Simulation summary

amorphous InGaZnO4 (cooled at 270 K/ps), In atom (bonded to 6 O; 3.98 Å from the defect) at an O vacancy holding two H (charge +2; as one H on metal and a hydroxyl; the missing O was bonded to 2 In and 2 Zn; nearest metals Zn at 1.7 Å, Zn at 1.9 Å, In at 2.9 Å, In at 3.4 Å and Ga at 3.5 Å); DFT-r2SCAN (remark: such values missed their lab check, which had only other elements; a learned potential made the glass; includes a lasting rearrangement of the glass); ¹¹⁵In C_Q: 268 MHz; EFG tensor asymmetry: 0.72